Calculated properties

r²SCAN run on water interstitial (H2O or 2 OH) in amorphous In-Ga-Zn oxide of atomic ratio In:Ga:Zn = 1:1:4, at a site beside a void where it rests at charge 0 as two hydroxyls, with O bonded to Zn at 2.06 Å, Zn at 2.14 Å, In at 2.20 Å, and O bonded to Zn at 2.06 Å, In at 2.20 Å (remark: a learned potential made the glass; not checked against measurements, and a related check on crystals missed; one site in one model; includes a lasting rearrangement of the glass) finished: energy as two hydroxyls less that as the whole molecule = -1.19 eV